Eliashberg theory (on r2SCAN's linear response, with PBEsol's spin-orbit correction) predicts that Ti4WIr3 in I4/mmm has a linear specific heat coefficient γel (r2SCAN, incl. any SOC correction) of 16.00 mJ/(mol K²), an anisotropic Eliashberg Tc (r2SCAN, with any spin-orbit correction) of 1.0 K, an electron-phonon coupling constant λ of 0.48, an isotropic Eliashberg Tc (r2SCAN, SOC-corrected where applicable) of 0.8 K, a r2SCAN London penetration depth λL in the clean limit, including any SOC correction of 68 nm and a r2SCAN superconducting coherence length in the clean limit, including any spin-orbit correction of 422 nm.